Q: What does RPBE//r²SCAN+rVV10 give for the reaction N-H* + Zr(NMe2)4 → N-Zr(NMe2)3* + HNMe2 (first ligand exchange) on α-cristobalite SiO2(101) slab bearing 4.9 NH2 groups per square nanometer of surface (slab model with a 1.63 nm² lateral cell) (remark: not checked against measurements; the surface is metastable, as it has a lower form)?
A: The adsorption energy before reaction (negative if bound) is 0.66 eV, the overall reaction energy, from separated reactants to separated products is 0.40 eV, the energy change from the separated reactants to the separated products, at the energetically preferred site found is 0.31 eV, the E(adsorbed products) − E(separated reactants), before desorption is 0.51 eV and the product desorption energy is -0.10 eV.

Task: estimate the rev-vdW-DF2//r²SCAN+rVV10 result for the etch step (*O)2(*SiH)SiF + HF(g) → (*O)(*SiH)SiF2 + *OH (HF breaking the Si-O back bond; O inserted in two of its back bonds) on H-terminated Si(100)-(2×1) (one H per dimer atom) (simulation box with 1.18 nm² in-plane area) (remark: not checked against measurements).
Answer: reactant adsorption energy (negative if bound) -0.38 eV and energy of reaction (infinitely separated reactants to product) -0.58 eV